First-principles data

* LaHTeSe (Pm): PET-MAD-S 1.6+D3(BJ) (machine-learned potential) wavenumber of the lowest-lying optical phonon at the Brillouin zone centre (negative if imaginary) 46.06 1/cm